At the DFT (r2SCAN) level, Tc5Si3 in I4/mcm (spin-orbit: if heavy) shows an ω_log (r2SCAN, with any SOC correction) of 15.8 meV, a London magnetic penetration depth of the defect-free crystal (r2SCAN plus any SOC correction) of 95 nm, a ξ0 (clean limit, r2SCAN + any SOC correction) of 13 nm, a spread of the SC gap Δ(k) over the FS (r2SCAN, incl. any SOC correction) of 36 % and a λ × mean-squared phonon energy from r2SCAN (SOC correction included, if any) of 386 meV².

At the phonons alone in r2SCAN, at 300 K level, ordered ScGa0.5Al2.5 in P4/mmm (spin-orbit: if heavy) shows a ρph(300 K) of 7.43 μΩ-cm and an electron mean free path λ at 300 K (r2SCAN, with any SOC correction) of 19.4 nm.

At the DFT (r2SCAN) level, AgGeTaO5 in C2/c shows a density of 6.97 g cm⁻³, an E_compound − E_competing phases of 9 meV atom⁻¹ and a cohesive energy per atom of 5.68 eV atom⁻¹.

At the G₀W₀@r2SCAN level, orthorhombic Ca2Si shows a fast impact-ionisation onset E_onset (electrons, G0W0) of 3.3 eV, an onset of fast hole impact ionization (II) in one-shot GW of 2.4 eV, a G0W0 quasiparticle lifetime of electrons 15 eV above the conduction band minimum of 0.24 fs and a calculated G0W0 quasiparticle gap used in the ionisation rate calculation of 0.90 eV. Measurements on it find a band gap of 0.9 eV (298 K).

At the r2SCAN's bands fitted to HSE06's (with spin-orbit coupling) level, Sb2Te3 in Pnma (temperature: 600, bands: hse06, carriers: electrons, doping: 19) shows a HSE06+SOC band gap of the bands used of 0.66 eV.

At the r2SCAN+rVV10 level, Li2In4AlAs3Se4 in I-4m2 shows a net spin moment of 0.00 Bohr magnetons per atom.

According to r2SCAN+rVV10, ScAgCd in I4mm (remark: the magnetic order is undecided) has a largest atomic magnetic moment of 0.22 Bohr magnetons, a magnetisation μ0M of 0.00 T, a Fermi-level spin polarization magnitude of 0.00 % and a lowest energy among non-FM spin configurations, referenced to FM of -1 meV per magnetic atom.

According to DFT (r2SCAN), LiScMg6Ti2C in P3m1 has a volume per atom of 19.8 Å^3/atom.

According to vdW-DF3-opt2, Ca2Mg2N in R-3m has a density of 2.02 g cm⁻³, an E_compound − E_competing phases of 53 meV atom⁻¹ and a density of states at the Fermi level of 0.32 per eV per atom.

According to DFT (r2SCAN), Y2MnO5 in C2/m has a shear modulus G of 66 GPa and a Young's modulus E of 173 GPa.

According to DFT (r2SCAN), Ca9Pd in Pnma has a density of 1.99 g cm⁻³, an E_compound − E_competing phases of 1 meV atom⁻¹, a cohesive energy per atom of 2.45 eV atom⁻¹ and a density of states at the Fermi level of 0.79 per eV per atom.

At the DFT (r2SCAN) level, Be2WSiN4 in R3m shows a calculated bandgap energy of 1.00 eV.

According to DFT (PBEsol), the (101) facet of ScTiRu2 in P4/mmm has a surface formation energy of 2.62 J/m2.

According to DFT (r2SCAN), MgNi4P3 in P4/mmm has an enthalpy of formation of -0.58 eV atom⁻¹.

According to DFT (r2SCAN), AgCl in P6_3/mmc has a net spin moment of 0.00 Bohr magnetons per atom.

According to DFT (r2SCAN), KTi2SbO6 in Pma2 has an enthalpy of formation of -2.64 eV atom⁻¹.